- an isolated pair of neutral Ne and Lu atoms, lowest electronic state found, relative to the separate atoms: scalar-relativistic LDA (remark: not checked against measurements) interatomic potential energy U(r) at r = 0.25 Å 6798.2 eV, interatomic potential energy U(r) at r = 0.3 Å 4387.2 eV, interatomic potential energy U(r) at r = 0.35 Å 2907.2 eV, interatomic potential energy U(r) at r = 0.4 Å 1994.9 eV, interatomic potential energy U(r) at r = 0.45 Å 1415.0 eV, interatomic potential energy U(r) at r = 0.5 Å 1027.6 eV
- cleavage of the Zr–O bond by the oxygen atom of NH₂OH in a Zr(OH)₃-OZr(OH)₃ cluster representing ZrO₂ in water, explicit solvation by 3 extra waters, 1 molar etchant, direct channel, not via an adduct: B3LYP-D4/C-PCM (remark: this method missed its lab check; the metal has fewer neighbors than in many solids, so may react far more easily than its film; the metal may hold too few waters; ωB97M-V's barriers on metals are below measured ones; forms with a further bridge, which can be much lower, were left out) Gibbs free energy increase at 25 °C between the two points that define the ωB97M-V barrier 50.5 kJ/mol
- the reaction CH3O* → HCHO* + H* on Mo(111): rev-vdW-DF2 (remark: not checked against measurements) ΔE_rxn (species adsorbed separately) -0.14 eV
- gaseous LuH3⁻, doublet, anion of: lutetium trihydride: ωB97X-D3(BJ) zero-point energy 0.342 eV
- amorphous Al₂O₃ substrate (OH density 7.2/nm²) after the Ru(EtCp)2 precursor chemisorbs on O-H* and loses one ligand as EtCpH to leave O-Ru(EtCp)*, reaction Ru(EtCp)* + H2 → RuH(EtCp)* + H* (with that H on an atom that held the fragment), 1.11 nm² supercell, gas pressure 10 Pa: transition-state theory on ωB97M-V//r²SCAN+rVV10 (remark: not checked against measurements; one patch of a glass that a learned potential made; the adsorbed molecule has a nearly broken bond; the slab has a lower form) Ea(from adsorbed state, 250 °C) in the Arrhenius rate law 0.99 eV, log10 of the forward rate constant from the adsorbed state (s⁻¹) at 250 °C 3.5, base-10 logarithm of the per-site forward rate in s⁻¹ at 250 °C, assuming no reverse reaction -5.9
- Al–N(CH₃)₂ bond scission in Al(N(CH₃)₂)(Me-amd)* yielding Al(Me-amd)* + N(CH₃)₂* on CoAl(110) with Al/Co termination, Me-amd: N,N'-dimethylacetamidinate: harmonic transition-state theory on r²SCAN+rVV10//rev-vdW-DF2 (remark: the same calculation in rev-vdW-DF2 missed its lab check on barriers; the slab's lower magnetic state isn't used) decadic logarithm of the forward rate coefficient in s⁻¹ at 200 °C 7.1, decadic logarithm of the forward rate coefficient in s⁻¹ at 300 °C 8.2, decadic logarithm of the forward rate coefficient in s⁻¹ at 400 °C 8.9, log10 of the reverse rate constant in s⁻¹ at 300 °C, per site at unit coverages 8.0
- amorphous indium gallium oxide with an atomic In:Ga ratio of 3:1, Ga atom (bonded to 4 O; to 5 O without the defect; 3.27 Å from the defect) at an O vacancy holding one H (charge +1; as H on metal; the missing O was bonded to 4 In; nearest metals In at 2.1 Å, In at 2.2 Å, In at 2.3 Å, In at 3.0 Å and Ga at 3.3 Å): HSE06 on r²SCAN geometries (remark: such values missed their lab check; a learned potential made the glass; the sign means little, as η is near 1) ⁷¹Ga QCC (C_Q) 14.8 MHz
- low-density a-InGaZnO₄ model with ρ = 5.53 g·cm⁻³, Ga atom (with a share of the trapped electrons; neighbours O at 1.86, 1.87 and 1.89 Å; nearest metal Zn at 2.50 Å; 1.62 Å from the defect) at an O vacancy (charge 0; the missing O was bonded to 2 In, 1 Ga and 1 Zn; nearest metals Zn at 1.5 Å, Ga at 1.6 Å, In at 2.3 Å, In at 2.6 Å and Zn at 3.8 Å): HSE06 ΔSCF on r²SCAN geometries (remark: not checked against measurements; a learned potential made the glass) Ga 2p chemical shift in binding energy, referenced to the average of all Ga sites in the defect-free film -0.41 eV
- Rh (space group Fm3̄m), cleavage along a (111) plane doped with Mg at Rh sites, Mg coverage 4.0 atoms nm⁻² or 1 per 4 primitive 1×1 cells, no net cell charge, cleavage through a 2.19 Å interlayer gap: RPBE on rescaled r²SCAN geometries (remark: not checked against measurements; may be of another magnetic state) change in work of separation per Mg solute atom vs. the undoped crystal, without surface relaxation -0.22 eV, critical stress σc for rigid cleavage, estimated at the r²SCAN peak-stress opening 27.5 GPa, relative change in cohesive strength vs. the pure crystal (estimated at the r2SCAN peak-stress separation) -7.7 %
- amorphous SiO₂ bearing 4.1 OH per nm², with adsorbed TiBr₄, undissociated, 0.69 molecules/nm²: r²SCAN+rVV10 (remark: one small patch, and a learned potential made the glass; the surface is metastable, as it has a lower form) d_min(H···Br) for O-H···Br hydrogen bonds donated by the surface 2.48 angstrom, largest Br-Ti bond length change upon adsorption 0.037 angstrom
- otherwise hydrogen-terminated Si(110) surface, reaction BCl3(g) → BCl2* + Cl* (dissociative adsorption) at two bonded surface atoms (bare Si and bare Si), 1.25 nm² supercell: RPBE//r²SCAN+rVV10 (remark: not checked against measurements) precursor-state adsorption energy before reaction (negative = bound) 0.21 eV, E_rxn (product vs. separated reactants) -1.27 eV
- bare Pt(111) surface, tricarbonyl(trimethylenemethane)ruthenium adsorbed on a full inhibitor layer of trimethoxy(propyl)silane (bound by Si(nPr)(OMe)3 → SiC6H15O3* + ½ H2; 1.8 per nm²), surface cell area 1.67 nm²: optB88-vdW//r²SCAN+rVV10 (remark: not checked against measurements) energy of molecular adsorption, with negative values meaning bound -0.71 eV
- SnHf₂C MAX phase, at the r2SCAN equilibrium geometry: HSE06 + Boltzmann transport with a constant relaxation time (remark: the same calculation in r2SCAN missed its lab check on Hall coefficients for a constant mean free path) ordinary Hall coefficient for B ∥ a and ωcτ ≪ 1 at 295 K (RH < 0 for electrons) -2.87 ×10⁻¹⁰ m³/C, initial slope dρ_H/dB of the ordinary Hall resistivity at 295 K for B ∥ c (negative if electron-like) -0.797 ×10⁻¹⁰ m³/C, orientation-averaged normal Hall coefficient at 295 K (low field, negative for n-type conduction) -2.18 ×10⁻¹⁰ m³/C
- wurtzite GaN (space group P6₃mc), O interstitial defect (Oᵢ), total magnetic moment 1 μB for q = +1 and 0 μB for q = 0: HSE (remark: the same atoms are lower as another defect; such barriers missed their lab check, and real ones can be far lower) classical activation energy for hole capture at charge 0, from the CC diagram 0.00 eV, Eb (Marcus), hole capture, q = 0 0.00 eV
- gaseous CrO2, name: chromium dioxide: ωB97M-V//ωB97X-D3(BJ) ground-state multiplicity 3
- AlH(CH₃) adsorbed on the Al/Ni-terminated (110) surface of NiAl precovered with Al at 12.8 nm⁻², supercell area of 0.94 nm²: optB88-vdW//rev-vdW-DF2 (remark: the same calculation in rev-vdW-DF2 missed its lab check on clean surfaces; an adsorbed state may be short-lived) E_form (ref. Al(s), CH₄(g)) 0.19 eV, adsorption energy difference from the bare surface (positive if weaker) 0.73 eV